Computed values

* Ba$_2$TiO$_4$ in I4/mmm: HSE06 hybrid DFT theoretical smallest direct gap 3.51 eV, mass density 6.04 g cm⁻³, ΔE vs. competing phases 37 meV atom⁻¹; vs experiment: Ba2TiO4 (P21/c): density 5.3 g/cm³ (pycnometric)
* Sn$_2$WO$_6$ in P3: r2SCAN+rVV10 effective mass of electrons 1.03 mₑ